Calculated properties

Q: What does SevenNet-l3i5+D3(BJ) (machine-learned potential) give for C4H9AsO4S (Pc) (remark: doubtful: it relaxed to a cell whose proportions differ from the given one's by over 8%)?
A: The E$_{form}$ is -0.40 eV/atom.

Task: estimate the PBEsol result for Sc$_{6}$InBAl$_{4}$N$_{12}$ (Cm, #8).
Answer: E$_{form}$ -1.34 eV/atom

Task: estimate the WC result for Cu$_{2}$CdSnTe$_{4}$ (Pmm2, #25) (remark: doubtful: it includes the strain energy of another functional's geometry).
Answer: E$_{form}$ -0.02 eV/atom

Q: What does WC give for Ni2Cu2InSb (P-6m2) (remark: doubtful: it includes the strain energy of another functional's geometry)?
A: The E$_{form}$ is 0.01 eV/atom.

Q: What does HSE06 give for SrNi$_{2}$O$_{3}$ (Cmmm, #65) (remark: doubtful: it includes the strain energy of another functional's geometry)?
A: The E$_{form}$ is -1.76 eV/atom.

Task: estimate the HSE06 result for NaCu$_{3}$Te$_{2}$ (R$\bar{3}$m, #166) (remark: doubtful: it includes the strain energy of another functional's geometry).
Answer: E$_{form}$ -0.39 eV/atom

Task: estimate the WC result for MgSnCl$_{6}$ (P312, #149).
Answer: E$_{form}$ -1.26 eV/atom

Task: estimate the PBEsol result for Ti$_{6}$IrNi (Pm$\bar{3}$, #200).
Answer: E$_{form}$ -0.39 eV/atom

Task: estimate the MACE-MPA-0 (machine-learned potential) result for Cs2KIrO6 (Fm-3m).
Answer: E$_{form}$ -1.19 eV/atom

Task: estimate the r²SCAN+D3(BJ) result for CaZnAsI (R$\bar{3}$m, #166).
Answer: E$_{form}$ -1.27 eV/atom

Task: estimate the r²SCAN+rVV10 result for PdCoSn$_{6}$ (R$\bar{3}$, #148) (remark: doubtful: it includes the strain energy of another functional's geometry).
Answer: E$_{form}$ 0.03 eV/atom

Q: What does HSE06 give for Sc$_{2}$CoAs (Amm2, #38)?
A: The E$_{form}$ is -0.79 eV/atom.

Q: What does PBEsol give for ε-TaN (P$\bar{6}$2m, #189)?
A: The E$_{form}$ is -1.36 eV/atom.
In experiments on TaN (phase not stated), the formation enthalpy is -58.2 kcal/mol (298 K).

Q: What does r²SCAN give for Ga$_{3}$Al$_{3}$N$_{4}$As$_{2}$ (P3m1, #156)?
A: The E$_{form}$ is -0.63 eV/atom.

Q: What does MACE-MPA-0 (machine-learned potential) give for UPtSn (F-43m)?
A: The E$_{form}$ is -0.48 eV/atom.

Task: estimate the vdW-DF2 result for CoRuBr6 (C2/m) (remark: doubtful: it includes the strain energy of another functional's geometry).
Answer: E$_{form}$ -0.51 eV/atom